When free holes in CsCuS4 (P212121) is calculated with HSE06 with spin–orbit coupling (remark: The holes are so heavy that they may hop rather than move in bands, which the calculation assumes), the absolute Seebeck coefficient S(T = 900 K) at doping level N = 1e+18 cm⁻³ is 832 μV K⁻¹, the absolute Seebeck coefficient S(T = 900 K) at doping level N = 1e+19 cm⁻³ is 633 μV K⁻¹, the absolute Seebeck coefficient S(T = 900 K) at doping level N = 1e+20 cm⁻³ is 435 μV K⁻¹ and the absolute Seebeck coefficient S(T = 900 K) at doping level N = 1e+21 cm⁻³ is 236 μV K⁻¹.
When free holes in tin oxalate (C2/c) is calculated with HSE06 with spin–orbit coupling, the absolute Seebeck coefficient S(T = 900 K) at doping level N = 1e+18 cm⁻³ is 817 μV K⁻¹, the absolute Seebeck coefficient S(T = 900 K) at doping level N = 1e+19 cm⁻³ is 619 μV K⁻¹, the absolute Seebeck coefficient S(T = 900 K) at doping level N = 1e+20 cm⁻³ is 420 μV K⁻¹ and the absolute Seebeck coefficient S(T = 900 K) at doping level N = 1e+21 cm⁻³ is 218 μV K⁻¹.
When free holes in selenious anhydride (P212121) is calculated with r²SCAN with spin–orbit coupling (remark: The holes are so heavy that they may hop rather than move in bands, which the calculation assumes), the absolute Seebeck coefficient S(T = 900 K) at doping level N = 1e+18 cm⁻³ is 885 μV K⁻¹, the absolute Seebeck coefficient S(T = 900 K) at doping level N = 1e+19 cm⁻³ is 686 μV K⁻¹, the absolute Seebeck coefficient S(T = 900 K) at doping level N = 1e+20 cm⁻³ is 488 μV K⁻¹ and the absolute Seebeck coefficient S(T = 900 K) at doping level N = 1e+21 cm⁻³ is 287 μV K⁻¹.
We ran HSE06 with spin–orbit coupling on electrons in Ca3GeO (Pnma) and found that its absolute Seebeck coefficient S(T = 900 K) at doping level N = 1e+18 cm⁻³ is -297 μV K⁻¹, its absolute Seebeck coefficient S(T = 900 K) at doping level N = 1e+19 cm⁻³ is -333 μV K⁻¹ and its absolute Seebeck coefficient S(T = 900 K) at doping level N = 1e+20 cm⁻³ is -162 μV K⁻¹.
When free carriers (electrons) in lutetium(III) nitride (Fm-3m) is calculated with r²SCAN with spin–orbit coupling (remark: The undoped crystal's own electrons and holes change the coefficient by 10 μV/K or more up to 10¹⁸ per cm³ at 300 K, up to 10¹⁹ at 600 K and up to 10²⁰ at 900 K, and the second set's often at heavier doping and lower temperature too. Those values hang on the gap, and on giving electrons and holes the same relaxation time. r2SCAN usually makes a gap too narrow), the absolute Seebeck coefficient S(T = 900 K) at doping level N = 1e+18 cm⁻³ is -91 μV K⁻¹, the absolute Seebeck coefficient S(T = 900 K) at doping level N = 1e+19 cm⁻³ is -116 μV K⁻¹ and the absolute Seebeck coefficient S(T = 900 K) at doping level N = 1e+20 cm⁻³ is -156 μV K⁻¹.
When free holes in stannite-type Cu2HgSnTe4 is calculated with r²SCAN with spin–orbit coupling (remark: The undoped crystal's own electrons and holes change the coefficient by 10 μV/K or more up to 10²⁰ per cm³ at 300 K, up to 10²⁰ at 600 K and up to 10²⁰ at 900 K, and the second set's often at heavier doping and lower temperature too. Those values, of which some even have their sign reversed, hang on the overlap, and on giving electrons and holes the same relaxation time. r2SCAN can close a real gap. HSE06 gives these bands a gap of 0.19 eV), the absolute Seebeck coefficient S(T = 900 K) at doping level N = 1e+18 cm⁻³ is -23 μV K⁻¹, the absolute Seebeck coefficient S(T = 900 K) at doping level N = 1e+19 cm⁻³ is -19 μV K⁻¹, the absolute Seebeck coefficient S(T = 900 K) at doping level N = 1e+20 cm⁻³ is 29 μV K⁻¹ and the absolute Seebeck coefficient S(T = 900 K) at doping level N = 1e+21 cm⁻³ is 95 μV K⁻¹.
When free holes in ordered Cd0.5Zn0.5Se (Pmn21) is calculated with HSE06 with spin–orbit coupling, the absolute Seebeck coefficient S(T = 900 K) at doping level N = 1e+18 cm⁻³ is 642 μV K⁻¹, the absolute Seebeck coefficient S(T = 900 K) at doping level N = 1e+19 cm⁻³ is 445 μV K⁻¹, the absolute Seebeck coefficient S(T = 900 K) at doping level N = 1e+20 cm⁻³ is 258 μV K⁻¹ and the absolute Seebeck coefficient S(T = 900 K) at doping level N = 1e+21 cm⁻³ is 111 μV K⁻¹.
We ran HSE06 with spin–orbit coupling on free carriers (electrons) in BaGeOF4 (Pbcm) and found that its absolute Seebeck coefficient S(T = 900 K) at doping level N = 1e+18 cm⁻³ is -561 μV K⁻¹, its absolute Seebeck coefficient S(T = 900 K) at doping level N = 1e+19 cm⁻³ is -364 μV K⁻¹ and its absolute Seebeck coefficient S(T = 900 K) at doping level N = 1e+20 cm⁻³ is -178 μV K⁻¹.
When electrons in YScO3 (R-3) is calculated with HSE06 with spin–orbit coupling, the absolute Seebeck coefficient S(T = 900 K) at doping level N = 1e+18 cm⁻³ is -838 μV K⁻¹, the absolute Seebeck coefficient S(T = 900 K) at doping level N = 1e+19 cm⁻³ is -640 μV K⁻¹, the absolute Seebeck coefficient S(T = 900 K) at doping level N = 1e+20 cm⁻³ is -442 μV K⁻¹ and the absolute Seebeck coefficient S(T = 900 K) at doping level N = 1e+21 cm⁻³ is -248 μV K⁻¹.
When holes in hexagonal La(OH)3 (P63/m) is calculated with r²SCAN with spin–orbit coupling, the absolute Seebeck coefficient S(T = 900 K) at doping level N = 1e+18 cm⁻³ is 706 μV K⁻¹, the absolute Seebeck coefficient S(T = 900 K) at doping level N = 1e+19 cm⁻³ is 508 μV K⁻¹, the absolute Seebeck coefficient S(T = 900 K) at doping level N = 1e+20 cm⁻³ is 314 μV K⁻¹ and the absolute Seebeck coefficient S(T = 900 K) at doping level N = 1e+21 cm⁻³ is 146 μV K⁻¹.
When free holes in BaSn2F6 (C2/c) is calculated with r²SCAN with spin–orbit coupling, the absolute Seebeck coefficient S(T = 900 K) at doping level N = 1e+18 cm⁻³ is 789 μV K⁻¹, the absolute Seebeck coefficient S(T = 900 K) at doping level N = 1e+19 cm⁻³ is 591 μV K⁻¹, the absolute Seebeck coefficient S(T = 900 K) at doping level N = 1e+20 cm⁻³ is 393 μV K⁻¹ and the absolute Seebeck coefficient S(T = 900 K) at doping level N = 1e+21 cm⁻³ is 195 μV K⁻¹.
When free carriers (electrons) in BaPdSi (P213) is calculated with HSE06 with spin–orbit coupling, the absolute Seebeck coefficient S(T = 900 K) at doping level N = 1e+18 cm⁻³ is 22 μV K⁻¹, the absolute Seebeck coefficient S(T = 900 K) at doping level N = 1e+19 cm⁻³ is 22 μV K⁻¹, the absolute Seebeck coefficient S(T = 900 K) at doping level N = 1e+20 cm⁻³ is 22 μV K⁻¹ and the absolute Seebeck coefficient S(T = 900 K) at doping level N = 1e+21 cm⁻³ is 15 μV K⁻¹.
We ran r²SCAN with spin–orbit coupling on free holes in ErSCl (Pmmn) and found that its absolute Seebeck coefficient S(T = 900 K) at doping level N = 1e+18 cm⁻³ is 688 μV K⁻¹, its absolute Seebeck coefficient S(T = 900 K) at doping level N = 1e+19 cm⁻³ is 490 μV K⁻¹, its absolute Seebeck coefficient S(T = 900 K) at doping level N = 1e+20 cm⁻³ is 296 μV K⁻¹ and its absolute Seebeck coefficient S(T = 900 K) at doping level N = 1e+21 cm⁻³ is 130 μV K⁻¹.
We ran HSE06 with spin–orbit coupling on electrons in Cs2LiAsO4 (Cmc21) and found that its absolute Seebeck coefficient S(T = 900 K) at doping level N = 1e+18 cm⁻³ is -526 μV K⁻¹, its absolute Seebeck coefficient S(T = 900 K) at doping level N = 1e+19 cm⁻³ is -330 μV K⁻¹ and its absolute Seebeck coefficient S(T = 900 K) at doping level N = 1e+20 cm⁻³ is -150 μV K⁻¹.
When free carriers (electrons) in SrCu2O4 (I41/a) is calculated with HSE06 with spin–orbit coupling, the absolute Seebeck coefficient S(T = 900 K) at doping level N = 1e+18 cm⁻³ is -776 μV K⁻¹, the absolute Seebeck coefficient S(T = 900 K) at doping level N = 1e+19 cm⁻³ is -578 μV K⁻¹, the absolute Seebeck coefficient S(T = 900 K) at doping level N = 1e+20 cm⁻³ is -380 μV K⁻¹ and the absolute Seebeck coefficient S(T = 900 K) at doping level N = 1e+21 cm⁻³ is -188 μV K⁻¹.
We ran r²SCAN with spin–orbit coupling on electrons in C16H16CdO10S (C2) (remark: The electrons are so heavy that they may hop rather than move in bands, which the calculation assumes) and found that its absolute Seebeck coefficient S(T = 900 K) at doping level N = 1e+18 cm⁻³ is -748 μV K⁻¹, its absolute Seebeck coefficient S(T = 900 K) at doping level N = 1e+19 cm⁻³ is -550 μV K⁻¹, its absolute Seebeck coefficient S(T = 900 K) at doping level N = 1e+20 cm⁻³ is -350 μV K⁻¹ and its absolute Seebeck coefficient S(T = 900 K) at doping level N = 1e+21 cm⁻³ is -140 μV K⁻¹.